Nd8Cr7SbO24 [P-1] | r2SCAN+U | volume 12 Å³ per atom
LaTh4N5 [I4/m] | r2SCAN | net moment 0.0 μB per atom
Ga₂SnTe (110) [I-42d, #122] | the study of adsorption in HSE06+D4 (starting from r2SCAN's structures) | adsorption energy of CO by HSE06+D4 -0.38 eV
MgS₅Zn₄ [P3m1, #156] | HSE06 | calculated band gap 3.5 eV
CaInY (11-24) [P6₃/mmc, #194] | r2SCAN | surface energy 0.9 J/m²
HfMg₄N₄ [P-1, #2] | r2SCAN | shear modulus 62 GPa | Young's modulus 157 GPa
Ag₂BaS₄Sn [P3₁21, #152] | r2SCAN | net moment 0.0 μB per atom
B₈GaNi₉ (112) [Cmcm, #63], no spin | r2SCAN | surface energy 2.0 J/m²